Simulation summary

Compound; Symmetry; Method; Result
MgV4GaC2; No. 187; r2SCAN; "Bader volume averaged over Mg sites 7.0 Å3; Bader volume averaged over V sites 13.0 Å3; Bader volume averaged over Ga sites 18.0 Å3; Bader volume averaged over C sites 10.9 Å3"
ThIr; No. 63; r2SCAN; "unscreened intraband plasma energy 5.73 eV; minimum principal-axis bare plasma energy ħω_p,min 5.00 eV; lowest plasmon frequency 13.90 eV; solar-weighted absorptance of an optically thick sample 42 %; visible transmittance T_vis at a film thickness of 10 nm 18 %; width of the hyperbolic frequency range 0.00 eV"
Pd6SnB2; C2/m; r2SCAN; "lightness (L*) 76; CIE a* 1; CIELAB b* (+ yellow, − blue) 2; chroma C* 2"
Zr5Co4Pt; No. 123; r2SCAN; net spin moment 0.00 μ_B/atom
Y3CSb; P4/mbm; r2SCAN; "ε″ (interband, 3 eV) 9.3; ε″ (interband, 5 eV) 7.1"
Tl2TcBr4Cl2; No. 12; r2SCAN+rVV10; "density of states effective mass for electrons 1.6 m₀; N_C (300 K) 4.9e+19 cm⁻³; energy distance to the next-lowest conduction band with the same spin orientation 0.22 eV; effective mass of a hole (m*_h) 2.1 m₀; m*_DOS,h 2.0 m₀; effective density of states in the valence band at 300 K 6.9e+19 cm⁻³"
RbLiAgBr3; No. 11; r2SCAN+rVV10; "magnitude of the Li quadrupole coupling constant 0.038 MHz; highest Li NQR frequency 0.020 MHz; V_zz(Ag) 3.13 ×10²¹ V/m²; electric field gradient asymmetry η at the silver nucleus 0.08"
TiNb5C5; No. 12; r2SCAN; "V_zz(Ti) -1.74 ×10²¹ V/m²; electric field gradient asymmetry η at the titanium nucleus 0.94; magnitude of the Ti quadrupole coupling constant 10.4 MHz; highest Ti NQR frequency 2.02 MHz"
double perovskite LiLa2OsO6; -; r2SCAN; "effective hole mass along a direction tilted 19° from the normal to the a–b plane 2.3 m₀; b-axis hole effective mass 3.9 m₀; hole effective mass at 19° from the a axis 5.0 m₀"
AgAu5; No. 65; r2SCAN; E_form -0.04 eV atom⁻¹
Nb12RuIn3; No. 47; r2SCAN; "Bader volume averaged over Nb sites 17.3 Å3; Bader volume averaged over Ru sites 21.4 Å3; Bader volume averaged over In sites 20.8 Å3"
Sr2Pt3CuSb4; No. 115; r2SCAN; resistivity–mean free path product along the worst axis 31.1 ×10⁻¹⁶ Ω m²